Calculated properties

Task: estimate the r2SCAN result for C on Si's site near the interface of nitrided SiO2 on the polar faces of 4H-SiC (1.1 Å into the 4H-SiC from interface 2, the C face, (000-1), of 4H-SiC against nitrided SiO2, at a site bonded to 2 C + 2 N) (remark: one site in one model; includes a wider rearrangement of the stack; its rebonding leaves an atom further out short of a bond; the same calculation in HSE06 missed its lab check).
Answer: transition level above valence band of 4H-SiC (+1/0) 0.73 eV

Q: What does TASK give for Si on C's site near the interface of Al2O3 on 4H-SiC(0001) (0.5 Å into the 4H-SiC from interface 2, the C face, (000-1), of 4H-SiC against Al2O3, at a site bonded to 1 O + 3 Si) (remark: one site in one model; a metastable level in HSE06; involves a charge that breaks a bond of the interface's own; not converged with the cell's size; the same calculation in HSE06 missed its lab check)?
A: The transition level above valence band of 4H-SiC (0/-1) is 0.98 eV and the transition level above valence band of 4H-SiC (-1/-2) is 1.00 eV.